First-principles data

TiTa3NbC5 in R3m, rhombohedral; MACE-MPA-0 (machine-learned potential); ΔEf -0.70 eV atom⁻¹